First-principles data

crystal & space group & system & theory & remark & result \\
\hline
orthorhombic Mo3Gd2O12 & - & - & DFT-HSE06 & - & calculated least direct gap 5.11 eV \\
Ge2MoN4 & P63/mmc & - & r²SCANh & - & formation energy -0.35 eV/atom \\
Pb21BiV6O56P7 & R3 & - & r²SCAN+rVV10 & - & density 7.56 g/cm³; cohesive energy 5.08 eV/atom \\
AlGa2InO6 & C2/c & - & r²SCAN+rVV10 & - & density-of-states mass of the electrons 0.29 mₑ; density-of-states mass of the holes 5.78 mₑ; electrons' least distance to the next band, among the states near their edge 3.37 eV; electron mass in the lightest direction 0.28 mₑ; electron mass in the heaviest direction 0.31 mₑ; distance from the electrons' edge to the other spin's 0.00 eV \\
GeSiAs & C2/m & - & r²SCAN+rVV10 & - & density 4.10 g/cm³; energy above competing phases 61 meV/atom; cohesive energy 3.99 eV/atom \\
Ru2AcGe2 & Fddd & - & DFT-r2SCAN & - & formation energy -0.67 eV/atom \\
MgSr4SiTe2Se & P63/mmc & - & r²SCANh & - & calculated band gap 1.24 eV \\
Ta3Ni5O12 & R-3 & neutral oxygen-site vacancy, O-rich & DFT-r2SCAN & - & formation energy 3.78 eV \\
ZrMg3Li2O6 & C2/m & - & an optimally tuned hybrid (PBE-based, with a spin-orbit correction) & - & calculated excess of the least direct gap over the band gap, by the optimally tuned hybrid 0.06 eV \\
Ga12BaO19 & P63mc & - & DFT-r2SCAN & - & shear modulus 87 GPa; Young's modulus 226 GPa \\
Ni2Zr2Sc & R-3 & (12-32) surface, no spin & DFT-r2SCAN & perhaps lowered by a distortion & surface energy 1.75 J/m2 \\
PdMo2 & P-1 & (0 1 0) surface, slab: large & DFT-r2SCAN & - & adsorption energy of F by r2SCAN -2.25 eV \\
SnAs2O7 & C2 & - & DFT-r2SCAN & - & bulk modulus 93 GPa \\
Hf4TlGaPbN2 & Pmn21 & (010) surface & DFT-r2SCAN & - & work function 4.36 eV \\
VLiO3 & R-3 & neutral oxygen-site vacancy, O-rich & r²SCAN+U & - & formation energy 3.08 eV \\
Ti5Si & R32 & (10-11) surface & DFT-r2SCAN & - & surface energy 2.22 J/m2 \\
Tl2GeO3 & P212121 & - & DFT-r2SCAN & - & density 7.56 g/cm³; energy above competing phases 64 meV/atom; cohesive energy 4.04 eV/atom \\
TcAs23Te24Se24 & P1 & - & r²SCAN+rVV10 & - & magnetic moment 0.00 μB/atom \\
Ti8C2N3 & C2/m & - & DFT-r2SCAN & - & density 4.84 g/cm³; energy above competing phases 30 meV/atom; cohesive energy 6.48 eV/atom; states at Fermi level 0.51 per eV per atom \\
ZnMg2Te3O12 & P2/c & - & DFT-HSE06 & - & calculated band gap 3.48 eV \\
TiScCN & P4/mmm & (0 0 1) surface & DFT-r2SCAN & on the ScN side of (001), N next to Sc, H to N & energy of NH3's fragments side by side in r2SCAN 0.00 eV \\
BaCu2TiS4 & P3121 & - & r²SCAN+rVV10 & - & calculated band gap 1.32 eV \\
FePd & C2/m & - & DFT-r2SCAN & - & formation energy -0.06 eV/atom \\
Ni4Cd2Ga3 & I4/mmm & - & DFT-r2SCAN & - & bulk modulus 128 GPa \\